MACE-MPA-0 (machine-learned potential) run on AgLa3N3 (space group P4/mmm) finished: incompressibility = 95 GPa
rVV10 run on Se3Sn4Ta4Te (space group I4mm), biaxial ε_∥ = +1%, (001) plane finished: DOS near E_F (about ±0.4 eV) = 0.419 states/eV per atom, strain energy E_s = 2.213 meV atom⁻¹, mean in-plane stress (negative in compression) = 1.459 GPa
r2SCAN-L run on Cu3O5Sr2 (space group Immm), applied [010]–[001] shear of +2.25% finished: DOS near E_F (about ±0.2 eV) = 0.442 states/eV per atom
PBEsol run on Hf3O9Pb2Sn (space group P4/mmm) finished: directionally averaged hole effective mass (harmonic mean) = 0.453 m_0
PBEsol run on perovskite AlNTi3, +1.2% uniaxial deformation along [001] finished: volume = 13.7 Å3/atom
r2SCAN run on C2Mo2N4Nb3W (space group Cm) finished: ΔE_f = -0.59 eV atom⁻¹
MS1 run on Nb2PtTe6 (space group C2/m) (remark: doubtful: the k-mesh, or the interpolation on it, may be too coarse) finished: DOS near E_F (about ±0.2 eV) = 0.505 states/eV per atom
HSE06 run on Ge4HfPt4Zr2 (space group Immm) finished: volume = 17.0 Å3/atom
PBEsol run on Cd2PtSn (space group Cmc21), +1% uniaxial deformation along [001] finished: DOS near E_F (about ±0.2 eV) = 0.336 states/eV per atom
PBEsol run on C2N3SiTi4 (space group R3m) finished: ΔE_f = -1.21 eV atom⁻¹
PBEsol run on Br2CoCrS2, isolated sheet, uniaxial strain of -1% parallel to the shortest primitive vector finished: ionisation energy = 5.62 eV
Stillinger-Weber (force field) run on ZnHg4SeTe4 (space group Imm2) finished: Hill shear modulus = 15.95 GPa, VRH Young's modulus = 42.89 GPa, Poisson's ratio ν_H in the Hill approximation = 0.344, isotropic aggregate V_P = 2.955 km/s, transverse wave speed c_T in a polycrystalline solid = 1.439 km/s, θ_D from elastic constants = 152.6 K